Simulation summary

hybrid DFT (HSE06) gives C on O's site next to Si on Hf's site in HfO2 (space group Pca21) (charge -1, spin 1/2, on the O site with 4 Hf at a mean 2.18 Å, about C1 symmetry, nucleus: Hf with 6 O at 2.04 to 2.35 Å and 1 C at 2.33 Å, 2.33 Å from the atom with the most spin) (remark: this charge is never the stable one; the electron may be partly the host's own; the isotropic part lacks core polarization) a hafnium-177 hyperfine interaction tensor eigenvalue closest to zero of 65.4 MHz, a ¹⁷⁷Hf HFC principal value Aii (second largest in magnitude) of 66.3 MHz and a largest-magnitude principal value of the ¹⁷⁷Hf hyperfine tensor of 96.5 MHz.